Q: What does DFT-HSE06 give for Be on Al's site in wurtzite AlN [P63mc] (charge 0, spin 1/2, about C3v symmetry, nucleus: N with 4 Al at 1.89 to 1.90 Å, 2.88 Å from the atom with the most spin, mean of 3 alike)?
A: The a$_{iso}$(¹⁴N) is 3.55 MHz, the nitrogen-14 anisotropic hyperfine parameter (A∥ − a)/2 is 2.45 MHz, the ¹⁴N NQCC is 0.18 MHz, the η$_{EFG}$ is 0.43, the spin-up minus spin-down electron count in the atom's Voronoi cell is 0.042 electrons and the N$_s$↑ − N$_s$↓ in the atom's PAW sphere is 0.002 electrons.